Computed values

We ran HSE06 on r²SCAN geometries on a Ga atom (bonded to 4 O; 2.42 Å from the defect) at an O vacancy holding two H (charge +2; as one H on metal and a hydroxyl; the missing O was bonded to 2 In and 1 Zn; nearest metals In at 2.1 Å, In at 2.1 Å, Zn at 2.6 Å, Zn at 3.6 Å and Zn at 3.6 Å) in a-InGaZnO4 (low density, 5.53 g/cc) (remark: such values missed their lab check; a learned potential made the glass) and found that its C_Q(⁷¹Ga) is -23.8 MHz.